First-principles data

formula	symmetry	system	theory	remark	isotropic ¹⁰⁷Ag hyperfine coupling a [MHz]	axial ¹⁰⁷Ag hyperfine coupling b (A∥ = a + 2b) [MHz]
diamond cubic silicon	Fd-3m	H at an interstitial site neighboring a substitutional Ag atom, charge +1, spin 1/2, about C1 symmetry, nucleus: Ag with 1 H at 1.77 Å and 4 Si at 2.40 to 2.77 Å, part of the defect, 2.52 Å from the atom with the most spin	DD-PBE0 on HSE06 geometries	transition-metal guests' couplings missed their lab check	10.2	-15.1